First-principles data

compound; symmetry; case; functional; result; experiment
VSi19CN29H10; No. 1; -; r2SCAN; formation energy -1.00 eV per atom; -
ScLa3Ge3; No. 62; -; r2SCAN; volume 29.4 Å³ per atom; -
Ir6Ge; No. 26; -; r2SCAN; volume 14.8 Å³ per atom; -
CuAu-ordered In0.5Al0.5As; No. 115; -; HSE06; "theoretical least direct gap 1.53 eV; theoretical band gap with spin-orbit coupling 1.42 eV"; -
Ge2B2O7; C2/m; -; r2SCAN; "density 4.97 g/cm³; energy above competing phases 147 meV/atom; cohesive energy 5.64 eV/atom"; -
Y2In3N5; P3m1; -; r2SCAN; volume 15.2 Å³ per atom; -
PbIn2CdAs4; No. 121; (102) face; r2SCAN+rVV10; surface energy 0.66 J/m²; -
Al5InFe6Ba6Li12As16P2; No. 25; -; r2SCAN; "largest atomic moment 2.84 μB; magnetisation 0.00 T; size of the spin polarisation at Fermi level 0.00 %; lead of parallel spins over the best other order -351 meV per magnetic atom"; -
LuO; No. 164; -; r2SCAN; net magnetic moment 0.00 μB per atom; -
CdTe; No. 58; -; HSE06+D3; formation energy -0.43 eV per atom; CdTe (F-43m): formation enthalpy -92.47 kJ/mol
ordered Li2BaFeAlAs2.5P0.5; No. 25; -; r2SCAN; "largest atomic moment 2.86 μB; magnetisation 0.00 T; lead of parallel spins over the best other order -368.1 meV per magnetic atom"; -
Cs2SrAu2Bi2; I41/amd; -; r2SCAN+rVV10; net magnetic moment 0.00 μB per atom; -